Q: What does optB88-vdW give for half-Heusler HfPtGe in F-43m, No. 216 (+1.2% uniaxial deformation along [001])?
A: The lowest Γ-point phonon frequency excluding acoustic modes (imaginary reported as negative) is 167.8 1/cm.